interstitial B inside the layer in free-standing monolayer 1T-HfS2 by dielectric-dependent range-separated hybrid r2SCAN (remark: a further charge may be stable) → ground-state charge for electron chemical potential at midgap 1 e, q_max (stable charge states) 2 e, minimum stable defect charge q_min -1 e
single Al atom adsorbed on free-standing puckered GeS monolayer by dielectric-dependent range-separated hybrid r2SCAN → ground-state charge for electron chemical potential at midgap 1 e, q_max (stable charge states) 1 e, minimum stable defect charge q_min -1 e
Nb on W's site beside F on S's site in free-standing monolayer 2H-WS2 by rev-vdW-DF2 → ground-state charge for electron chemical potential at midgap 0.00 e
Co on Mo's site beside an adatom of H in free-standing monolayer 2H-MoS2 by hybrid DFT (HSE06) → ground-state charge for electron chemical potential at midgap 0.00 e, q_max (stable charge states) 1 e, minimum stable defect charge q_min -1 e